DFT results

Task: estimate the r2SCAN result for La<sub>2</sub>ScGaO<sub>6</sub> (lanthanum scandium gallium oxide) (P4/mmm) (remark: doubtful).
Answer: directionally averaged hole effective mass (harmonic mean) 0.812 m_0

Task: estimate the LDA result for BaAl<sub>2</sub>B<sub>2</sub>O<sub>7</sub> (R32) (remark: doubtful).
Answer: directionally averaged hole effective mass (harmonic mean) 4.367 m_0